| Compound | Symmetry | Theory | Result |
|---|---|---|---|
| KH2SCl | Pmma | r2SCAN+rVV10 | electric field gradient (EFG) V_zz at potassium nuclei 1.88 ×10²¹ V/m²; K-site field-gradient asymmetry parameter 0.18; magnitude of e²qQ/h at the K site 2.74 MHz; highest K NQR frequency 1.38 MHz; electric field gradient (EFG) V_zz at hydrogen nuclei 1.90 ×10²¹ V/m²; H-site field-gradient asymmetry parameter 0.15 |
| Sc2ZrInO | P4/mmm | r2SCAN | electric field gradient (EFG) V_zz at oxygen nuclei 1.98 ×10²¹ V/m²; O-site field-gradient asymmetry parameter 0.00; magnitude of e²qQ/h at the O site 1.23 MHz; highest O NQR frequency 0.368 MHz |